At the r2SCAN+rVV10 level, BaSr2Bi2 (space group P-3m1) shows a specific heat capacity at constant volume cV (T = 298 K) of 0.168 J/(g K).
According to r2SCAN+rVV10, Rb2PdTe2 (space group No. 71) has a specific heat capacity at constant volume cV (T = 298 K) of 0.229 J/(g K).
At the r2SCAN+rVV10 level, K2GeSe3 (space group No. 2) shows a specific heat capacity at constant volume cV (T = 298 K) of 0.370 J/(g K).
According to r2SCAN+U, TbCoO3 (space group No. 62) has a specific heat capacity at constant volume cV (T = 298 K) of 0.351 J/(g K).
According to r²SCAN, HoPS4 (space group No. 142) has a specific heat capacity at constant volume cV (T = 298 K) of 0.396 J/(g K).
According to r²SCAN, LaZnPO (space group No. 166) has a specific heat capacity at constant volume cV (T = 298 K) of 0.356 J/(g K).
According to r²SCAN, Lu2Mo3O12 (space group No. 15) has a specific heat capacity at constant volume cV (T = 298 K) of 0.377 J/(g K).
According to r²SCAN, TiMnCoSi (space group No. 216) has a specific heat capacity at constant volume cV (T = 298 K) of 0.447 J/(g K).
At the r2SCAN+U level, double perovskite Lu2NiMnO6 shows a specific heat capacity at constant volume cV (T = 298 K) of 0.342 J/(g K).
At the r²SCAN level, Cs2LiAsO4 (space group No. 36) shows a specific heat capacity at constant volume cV (T = 298 K) of 0.385 J/(g K).
At the r²SCAN level, SrVO3Cl (space group No. 62) shows a specific heat capacity at constant volume cV (T = 298 K) of 0.532 J/(g K).
According to r²SCAN, La6Al2GeS14 (space group No. 143) has a specific heat capacity at constant volume cV (T = 298 K) of 0.370 J/(g K).